Simulation summary

Compound; Space group; Case; Theory; Remark; Result
Au2AgZn; P4/mmm, no. 123; (110) slab, 4.2 Å slab; r2SCAN+D3(BJ); -; surface energy 1.24 J/m2
Ti2PtCuAl2; P-6m2, no. 187; (11-20) slab, 8.7 Å slab; HSE06; -; calculated band gap 0.00 eV
Cr2CuAgSbS6; C2; -; MACE-MPA-0 (machine-learned potential); -; "highest zone-centre vibration of the computed cell 369.0 cm⁻¹; energy of mixing from Cr2Ag2SbS6 and Cr2Cu2SbS6 in the C2/m structure 7.413 meV/atom"
Hg3Zn4S7; I-4m2; Te substituting for S (site 2 of 4), 1 in 14; PBEsol; -; substitution energy 0.79 eV
Co2Pt2NiAl; -; film with its surfaces parallel to the (010) planes, ≈7-Å-thick layer with the outermost Al substituted by Fe, indices in the ordered crystal's lattice basis; HSE06; -; calculated band gap 0.00 eV
Hf6HgBiPb; P-6, no. 174; -; r2SCAN+rVV10; doubtful; energy of mixing from Hf6HgBi2 and Hf6HgPb2 in the P-62m structure -1.447 meV/atom
ordered Ga0.625Al0.375Sb; Amm2, no. 38; Pb atom occupying an Al lattice site (site 2 of 2), 1 of 6 replaced; r2SCAN+rVV10; -; calculated gap between filled and empty levels 0.000 eV
MgPtIn4; I4/mcm, no. 140; (100) slab, 10.3 Å slab; HSE06; -; work function 3.98 eV
ordered Sr0.5Ca0.5Ni2Sn; P-6m2, no. 187; Ga atom occupying a Sn lattice site, 1 of 8 replaced; r2SCAN; -; density of states within about 0.4 eV of the Fermi level 0.627 states/eV per atom
In4Al3PAs6; R3m, no. 160; neutral In interstitial, 42-atom cell, chemical potentials of the pure elements; OFR2; doubtful: it includes the strain energy of another functional's geometry; defect formation energy 3.11 eV
CaCu4P2; P42/mnm, no. 136; (001) slab, 5.6 Å slab; r2SCAN; -; "mean distance to the nearest neighbour 2.347 Å; distance between the film's outermost nuclei 4.161 Å; shortest distance between two atoms 2.264 Å"
ScCo2NiC; P4/mmm, no. 123; neutral vacant Ni site, 30-atom cell, chemical potentials of the pure elements; LDA; doubtful: it includes the strain energy of another functional's geometry; defect formation energy 0.91 eV